Simulation summary

## Ga5PSb4 [#8]
PET-OMAD-S (machine-learned potential) results
shear modulus (Hill average): 29.06 GPa
Young's modulus (Hill average): 73.68 GPa
Poisson's ratio (Hill average): 0.268
Vickers hardness (empirical estimate): 4.388 GPa
longitudinal speed of sound in a polycrystal: 4.113 km/s
transverse speed of sound in a polycrystal: 2.315 km/s

## Ba3HfO9Ti2 [#164]
SevenNet-0 (machine-learned potential) results
shear modulus (Hill average): 96.98 GPa
Young's modulus (Hill average): 242.2 GPa
elastic constant C11: 295.0 GPa
elastic constant C12: 97.95 GPa
elastic constant C13: 92.01 GPa
elastic constant C33: 292.7 GPa

## GaNi8 [#139]
SevenNet-l3i5 (machine-learned potential) results
shear modulus (Hill average): 68.46 GPa
Young's modulus (Hill average): 183.2 GPa
elastic constant C11: 313.2 GPa
elastic constant C12: 98.24 GPa
elastic constant C13: 160.0 GPa
elastic constant C33: 233.9 GPa

## TaMoSi2P2 [P4mm]
PET-OMAD-S (machine-learned potential) results
shear modulus (Hill average): 104.5 GPa
Young's modulus (Hill average): 263.8 GPa
elastic constant C11: 282.1 GPa
elastic constant C12: 138.8 GPa
elastic constant C13: 113.3 GPa
elastic constant C33: 381.7 GPa

## BaLa2Mg3 [#123]
MACE-MPA-0 (machine-learned potential) results
shear modulus (Hill average): 18.03 GPa
Young's modulus (Hill average): 44.97 GPa
elastic constant C11: 44.78 GPa
elastic constant C12: 23.67 GPa
elastic constant C13: 22.71 GPa
elastic constant C33: 39.50 GPa

## In3Sc2Te6Y [#12]
GGA-PBEsol results
shear modulus (Hill average): 23.42 GPa
Young's modulus (Hill average): 57.60 GPa
Poisson's ratio (Hill average): 0.230
longitudinal speed of sound in a polycrystal: 3.353 km/s
transverse speed of sound in a polycrystal: 1.987 km/s
elastic Debye temperature: 210.7 K

## In2Ga2SSe3 [Pm]
PET-OMat-S+D3(BJ) (machine-learned potential) results
shear modulus (Hill average): 17.30 GPa
Young's modulus (Hill average): 43.53 GPa
Poisson's ratio (Hill average): 0.258

## Ag4As2Ca [#166]
PET-OMat-S (machine-learned potential) results
shear modulus (Hill average): 18.11 GPa
Young's modulus (Hill average): 49.65 GPa
elastic constant C11: 116.5 GPa
elastic constant C12: 64.48 GPa
elastic constant C13: 36.91 GPa
elastic constant C33: 83.61 GPa

## Ir2Mo5Ta [#115]
MACE-MPA-0 (machine-learned potential) results
shear modulus (Hill average): 80.46 GPa
Young's modulus (Hill average): 218.5 GPa
elastic constant C11: 437.7 GPa
elastic constant C12: 193.2 GPa
elastic constant C13: 172.3 GPa
elastic constant C33: 369.0 GPa

## N2ScY [#59]
PET-OMat-S (machine-learned potential) results
shear modulus (Hill average): 127.6 GPa
Young's modulus (Hill average): 306.4 GPa
Poisson's ratio (Hill average): 0.201
longitudinal speed of sound in a polycrystal: 8.167 km/s
transverse speed of sound in a polycrystal: 4.997 km/s
elastic Debye temperature: 695.8 K

## MgTe [F-43m]
r²SCAN results
shear modulus (Hill average): 13.75 GPa
Young's modulus (Hill average): 36.79 GPa
elastic constant C11: 48.72 GPa
elastic constant C12: 32.22 GPa
elastic constant C44: 19.37 GPa

## TaTiMo2 [Cmmm]
EAM (force field) results
shear modulus (Hill average): 81.79 GPa
Young's modulus (Hill average): 215.7 GPa
Poisson's ratio (Hill average): 0.319
longitudinal speed of sound in a polycrystal: 5.404 km/s
transverse speed of sound in a polycrystal: 2.787 km/s
elastic Debye temperature: 364.3 K